Simulation summary

HSE06 predicts that an O vacancy with added N near the interface of amorphous HfO2 on amorphous In3GaZn2O8 (0.1 Å into the amorphous HfO2 from interface 1) (remark: one site in one model; a metastable level; includes a wider rearrangement of the stack; this method missed its lab check) has a +4/+3 trap level above the valence band edge of amorphous In3GaZn2O8 of 1.75 eV and a +3/+2 trap level above the valence band edge of amorphous In3GaZn2O8 of 1.93 eV.